Simulation summary

- Ti4TaC4 in No. 87: r²SCAN DOS near E_F (about ±0.4 eV) 0.352 states/eV per atom
- MgCu6O8 in No. 225, neutral Mg_i center, supercell of 30 atoms: DFT-LDA DOS near E_F (about ±0.4 eV) 0.405 states/eV per atom
- ZrIr2In in No. 123, neutral V_Zr center, supercell of 32 atoms: r²SCAN mean radial shift ⟨Δr⟩ of the defect's first neighbours (negative if inward) -0.018 Å, largest displacement of a host atom 0.199 Å
- HfTiInAl in I4/mmm: r²SCAN theoretical band gap 0.0 eV
- FeSi2 in No. 123, Li_Fe center, site fraction 1/8: r²SCAN DOS near E_F (about ±0.4 eV) 0.311 states/eV per atom
- Pd6SnSb2(10-10) in No. 189, slab thickness = 19.3 Å: r²SCAN+SOC specific surface energy 1.0 J m⁻²
- Ta4WSe10, Sb_Ta center (site 4 of 4) in a sheet, site fraction 1/8: r²SCAN substitution energy 3.4 eV
- Ag2SiTe3 in Cmc21, (010) surface, 3.8 Å film: mTASK theoretical band gap 1.7 eV
- Ba2InTe4 in No. 11, neutral V_In center, supercell of 28 atoms: r²SCAN (remark: doubtful: the cells may differ in a second way, such as a distortion that only some of them made, so their differences needn't come from the stated change) DOS near E_F (about ±0.4 eV) 0.523 states/eV per atom
- Hg6SSe2Te3 in P1, neutral Te vacancy (site 1 of 3), 36-atom cell: HSE theoretical width of the largest electronic gap close to E_F 0.551 eV, theoretical highest occupied to lowest unoccupied eigenvalue gap 0.551 eV
- HfTiSnS6 in Cm, sheet, 2 layers: DFT-LDA (remark: doubtful) ionization potential (IP) 6.6 eV
- CdCl2-type CdBr2 in R-3m, sheet, 2 layers: r²SCAN+D3(BJ) ionization potential (IP) 7.6 eV
- Cd3SSeTe in P63mc, (10-10) surface, 11.3 Å film: GGA-PBEsol specific surface energy 0.2 J m⁻²
- γ-H4NBr in P4/nmm: r²SCAN+D3(BJ) theoretical band gap 5.0 eV
- ordered Cd0.5Hg0.5Se0.5Te0.5 in No. 26: HSE heat of formation -0.5 eV atom⁻¹
- Bi3Sb3S4Te5 in No. 1: r²SCAN+D3(BJ) m_h* (harmonic average over directions) 0.301 m_0
- ZrSnGe2Si4O16 in No. 8: HSE06@PBE theoretical band gap 4.5 eV
- CaPd3Bi in No. 74, neutral Pd_Bi center, 30 atoms per supercell, pure elements as reference: OFR2 (remark: doubtful: it includes the strain energy of another functional's geometry) E_f 0.7 eV
- Ta4FeRh(1 0 1) in No. 124, slab thickness = 5.9 Å: GGA-PBEsol work function φ 4.4 eV
- Hf3Zr2C2N3 in No. 8, B_C center (next to 3 Hf and 3 Zr), site fraction 1/6: r²SCAN DOS near E_F (about ±0.4 eV) 0.236 states/eV per atom
- FeCoNi4S8 in I-4m2, Bi substituting for S (next to 1 Co and 3 Ni), 1 in 16: PET-OMat-S (machine-learned potential) substitution energy 1.2 eV
- In4SbSe3 in No. 139, neutral Sb_Se center (site 2 of 2), 32 atoms per supercell, pure elements as reference: r²SCAN E_f 0.9 eV
- CsKSeF6 in P312, neutral K interstitial, 27-atom cell: r²SCAN theoretical width of the largest electronic gap close to E_F 3.338 eV, theoretical highest occupied to lowest unoccupied eigenvalue gap 0.000 eV
- Ta3Sn in Pm-3n, Co substituting for Sn, 12.5% Co: HSE12 DOS near E_F (about ±0.4 eV) 0.706 states/eV per atom